Simulation summary

4H-silicon carbide (space group P63mc), B_C, lattice site of multiplicity 2 and Wyckoff letter a, bonded to 4 Si, bond lengths averaging 1.89 Å
functional: r2SCAN
number of unpaired electrons per defect of charge 0: 1
number of unpaired electrons per defect of charge -1: 0.0
B local moment for q = 0 (PAW sphere): 0.16 Bohr magnetons

α-Ga2O3 (space group R-3c), Al on Ga's site
functional: r2SCAN
number of unpaired electrons per defect of charge +1: 1
number of unpaired electrons per defect of charge 0: 0.0

tellurium-I, Si_i
functional: r²SCAN+rVV10
remark: a lower state may be missing; the spin is unsure
number of unpaired electrons per defect of charge +2: 0.0
number of unpaired electrons per defect of charge +1: 1
number of unpaired electrons per defect of charge 0: 0.0
Si local moment for q = +1 (PAW sphere): 0.02 Bohr magnetons

h-BN (space group P63/mmc), interstitial P
functional: r²SCAN+rVV10
remark: the spin is unsure; a lower state may be missing
number of unpaired electrons per defect of charge +3: 0.0
number of unpaired electrons per defect of charge +2: 1
number of unpaired electrons per defect of charge +1: 2
number of unpaired electrons per defect of charge 0: 1
number of unpaired electrons per defect of charge -1: 0.0
number of unpaired electrons per defect of charge -2: 1

MgAl2O4 spinel (space group Fd-3m), C on O's site
functional: r2SCAN
remark: the spin is unsure
number of unpaired electrons per defect of charge +4: 0.0
number of unpaired electrons per defect of charge +3: 1
number of unpaired electrons per defect of charge +2: 0.0
number of unpaired electrons per defect of charge +1: 3
number of unpaired electrons per defect of charge 0: 2
number of unpaired electrons per defect of charge -1: 1

wurtzite BeO (space group P63mc), interstitial Si
functional: r2SCAN
remark: the spin is unsure; a lower state may be missing
number of unpaired electrons per defect of charge +4: 0.0
number of unpaired electrons per defect of charge +2: 0.0
number of unpaired electrons per defect of charge 0: 0.0
number of unpaired electrons per defect of charge -1: 1
number of unpaired electrons per defect of charge -2: 0.0
number of unpaired electrons per defect of charge -4: 0.0

rhombohedral bismuth telluride, C_Te, Wyckoff position 6c, coordinated by 3 Bi and 2 Te at 3.36 Å on average
functional: r²SCAN+rVV10
number of unpaired electrons per defect of charge -1: 1
number of unpaired electrons per defect of charge -2: 0.0

1T-hafnium disulfide, In_Hf
functional: r²SCAN+rVV10
number of unpaired electrons per defect of charge 0: 1
number of unpaired electrons per defect of charge -1: 0.0

B-niobium pentoxide (space group C2/c), Zn_i
functional: r2SCAN
remark: a lower state may be missing
number of unpaired electrons per defect of charge +2: 0.0
number of unpaired electrons per defect of charge +1: 1

2H-WSe2 (space group P63/mmc), Zn on W's site
functional: r²SCAN+rVV10
remark: the spin is unsure
number of unpaired electrons per defect of charge +1: 1
Zn local moment for q = +1 (PAW sphere): 0.01 Bohr magnetons

tetragonal barium titanate, Mo_Ti
functional: r2SCAN
remark: the perfect host is probably unstable at 0 K; the spin is unsure
number of unpaired electrons per defect of charge +2: 0.0
number of unpaired electrons per defect of charge +1: 1
number of unpaired electrons per defect of charge -1: 3
Mo local moment for q = -1 (PAW sphere): 2.04 Bohr magnetons

anosovite-type tantalum(V) nitride, B_N, at the 4c position, 4 × Ta at ⟨d⟩ = 2.14 Å
functional: r2SCAN
number of unpaired electrons per defect of charge +5: 1
number of unpaired electrons per defect of charge +2: 0.0
number of unpaired electrons per defect of charge -2: 0.0
B local moment for q = +5 (PAW sphere): 0.00 Bohr magnetons